Calculated properties

Ca7Bi3N2 [I4/mmm] by r²SCAN+rVV10 → elastic stiffness C11 104 GPa, elastic stiffness C12 27.5 GPa, elastic stiffness C13 27.2 GPa, elastic stiffness C33 102 GPa, elastic stiffness C44 22.2 GPa, elastic stiffness C66 43.5 GPa
Y3AsTe2 [C2/m] by r²SCAN+rVV10 → interband imaginary permittivity ε″ at 3 eV 5.0, interband imaginary permittivity ε″ at 5 eV 9.6
Ba4GeBi4 [P42/nmc] by r²SCAN+rVV10 → computed E_g 0.00 eV
Sr2Cu3AlGe4 [P-4m2] by r²SCAN → mean Bader basin volume V_Bader of Sr 17.9 Å3, mean Bader basin volume V_Bader of Cu 16.2 Å3, mean Bader basin volume V_Bader of Al 9.4 Å3, mean Bader basin volume V_Bader of Ge 23.7 Å3
Pa3B2C4 [Immm] by r²SCAN → computed E_g 0.00 eV
Na3Ca2TaO6 [C2/m] by r²SCAN → electron effective mass m* 1.20 m₀
Sr2AcReO6 [P-1] by r²SCAN shifted to the HSE06 gap → refractive index at 589 nm for light polarized at 13° to a 1.82, RI at 589 nm (vibration direction 56° from b) 1.98, principal index of refraction at λ = 589 nm with vibration direction 32° from c 2.25
NbFeIrGa [F-43m] by r²SCAN → number of electrons in occupied 4d states per Nb atom 4.2, band center ε_4d − E_F of occupied Nb states -3.33 eV, number of electrons in occupied 3d states per Fe atom 6.8, band center ε_3d − E_F of occupied Fe states -2.06 eV, number of electrons in occupied 5d states per Ir atom 7.9, band center ε_5d − E_F of occupied Ir states -3.68 eV
Zr3Pd2N [Cmmm] by r²SCAN → interband imaginary permittivity ε″ at 3 eV 13, interband imaginary permittivity ε″ at 5 eV 9.3
Sr2HfVO6 [C2/m] by r²SCAN+U → highest spin moment in any atom-centred sphere 0.78 Bohr magnetons
TmNiGe [Pnma] by r²SCAN → mean interband ε″ (800–2500 nm) 18
PbInCrF6 [P-31c] by r²SCAN+U → ΔH_f -2.56 eV/atom
Sc8As3Se4S [R-3m] by r²SCAN → avg. Bader charge (Sc) 1.63 e, avg. Bader charge (As) -1.86 e, avg. Bader charge (Se) -1.46 e, avg. Bader charge (S) -1.65 e
Ca2Pt3Sn5 [Pnma] by r²SCAN → ΔH_f -0.77 eV/atom
Y2PtCu4Ga3 [P-4m2] by r²SCAN (remark: metallic, and in good metals electrons carry most of the heat) → Pugh's ductility index (B/G) 4.04, longitudinal sound velocity v_L 4.27 km/s, transverse elastic wave velocity v_t 1.84 km/s, mean sound speed 2.08 km/s, Debye temp. 242 K, κ_L,min 0.67 W/mK
Dion–Jacobson CsBa2Nb3O10 by r²SCAN → elastic stiffness C11 267 GPa, elastic stiffness C12 53.6 GPa, elastic stiffness C13 59.1 GPa, elastic stiffness C33 89.5 GPa, elastic stiffness C44 31.0 GPa, elastic stiffness C66 79.5 GPa
Na2TlSbCl6 [R3] by r²SCAN shifted to the HSE06 gap + spin-orbit coupling → n_o(589 nm) 2.02, index of refraction for c-polarized light (589 nm) 2.00
SrZn(CN2)2 [Cmcm] by HSE → computed direct band gap 4.42 eV, computed E_gap with SO coupling 4.35 eV
Ni2SbO3 [P-1] by r²SCAN+U shifted to the HSE06 gap → RI (long-wavelength limit) 2.59, high-frequency dielectric constant 6.72, index of refraction at 589 nm 3.07, Δn(λ → ∞) 0.440, double refraction for 589 nm light 0.676, E_onset (direct absorption, α = 1/μm) 1.65 eV
LaAgGe2S6 [C2/c] by r²SCAN → band gap E_g neglecting spin-orbit coupling (r2SCAN) 1.84 eV
Pd2Pt9Cu [P4/mmm] by r²SCAN → Pd local moment 0.10 Bohr magnetons
ZnNi(CN)4 [P42/mcm] by r²SCAN → unsigned quadrupole coupling constant (QCC) of N 2.22 MHz, position of the highest-frequency peak in the nitrogen NQR spectrum 1.86 MHz
In2SiF6 [Fmmm] by r²SCAN+rVV10 shifted to the HSE06 gap → RI (long-wavelength limit) 1.84, high-frequency dielectric constant 3.39, index of refraction at 589 nm 1.93, Δn(λ → ∞) 0.187, double refraction for 589 nm light 0.277, Abbe's number 12
C2H7BF4N4O [P21/c] by r²SCAN + spin-orbit coupling → spin-orbit-induced spin splitting in the valence band 0.00 meV, valence-band spin-splitting coefficient α 0.00 eV Å, spin splitting of the conduction band 0.00 meV, conduction-band spin-splitting coefficient α 0.00 eV Å